{"formula": "adsorbed W monomer on compressively strained Rh(111) (3%, biaxial)", "xc": "PBEsol", "nearest-neighbour distance to Rh at the saddle point for the most facile hop [Å]": 2.26, "adatom height at the transition state of the easiest hop, relative to the clean surface's outermost atom [Å]": 1.75, "net atomic charge from Bader analysis at the saddle of the easiest hop [e]": 0.72, "absolute Hirshfeld spin moment of the adatom at the saddle point of the easiest hop [μ_B]": 0.00}